First-principles data

When KCuSe in Cmcm, no. 63 is calculated with HSE06 (remark: without LO-TO splitting), the maximum zone-center phonon frequency (no LO-TO splitting) is 306 cm^-1. When AlB2-type scandium diboride in P6/mmm, no. 191 is calculated with HSE12s (remark: without LO-TO splitting), the maximum zone-center phonon frequency (no LO-TO splitting) is 836 cm^-1. When TaNb6Pd in I4/mmm, no. 139 is calculated with PET-MAD-S 1.6 (machine-learned potential) (remark: without LO-TO splitting), the maximum zone-center phonon frequency (no LO-TO splitting) is 208 cm^-1. When Sc4RuCo in I422, no. 97 is calculated with PET-OMat-S (machine-learned potential) (remark: without LO-TO splitting), the maximum zone-center phonon frequency (no LO-TO splitting) is 225 cm^-1. When Al3InP3As in Pmm2, no. 25 is calculated with r²SCAN+D3(BJ)-ATM (remark: without LO-TO splitting), the maximum zone-center phonon frequency (no LO-TO splitting) is 444 cm^-1. We ran MACE-MPA-0 (machine-learned potential) on ZrTi2CuCd2 in I4/mmm, no. 139 (remark: without LO-TO splitting) and found that its maximum zone-center phonon frequency (no LO-TO splitting) is 199 cm^-1. We ran MACE-MPA-0 (machine-learned potential) on copper(I) phosphide in P6322, no. 182 (remark: without LO-TO splitting) and found that its maximum zone-center phonon frequency (no LO-TO splitting) is 330 cm^-1. When CsNaCdSe2 in I-4m2 is calculated with LDA (remark: without LO-TO splitting), the maximum zone-center phonon frequency (no LO-TO splitting) is 250 cm^-1. We ran PET-OMat-S (machine-learned potential) on MgSc2In in P4/mmm (remark: without LO-TO splitting) and found that its maximum zone-center phonon frequency (no LO-TO splitting) is 257 cm^-1. We ran r2SCAN on Pd2PtSn in P4/mmm, no. 123 (-4.5% (001) biaxial strain, out-of-plane dimension fixed) (remark: without LO-TO splitting) and found that its maximum zone-center phonon frequency (no LO-TO splitting) is 251 cm^-1. We ran PET-OMat-S (machine-learned potential) on ScHfMo4 in F-43m, no. 216 (at 2.5 GPa) (remark: without LO-TO splitting) and found that its maximum zone-center phonon frequency (no LO-TO splitting) is 333 cm^-1. We ran PET-OMat-S (machine-learned potential) on Co2HfSi2 in I4/mmm, no. 139 (-1% (110) biaxial strain) (remark: without LO-TO splitting) and found that its maximum zone-center phonon frequency (no LO-TO splitting) is 528 cm^-1.